Within rev-vdW-DF2, the reaction AlH3Cl* → AlH3* + Cl* on Al-terminated Al3Ta(110) is found to have a length of the breaking Al-Cl bond in the transition state of 2.50 Å, an abs(ν_imag) at the TS, rigid slab of 191 cm⁻¹, a Bader charge on the adsorbate in the transition state (net) of -1.42 e and a ZPE correction to Ea,fwd of -0.02 eV.